compound  space group  theory  crystal density [g/cm3]  mean nearest-neighbor separation [Å]  lattice constant a [Å]  c-axis lattice parameter [Å]  ⟨d⟩ from the Mg site to its 6 NNs [Å]
MgIn2P2  R-3m  r2SCAN  4.603  2.636  3.934  25.50  2.764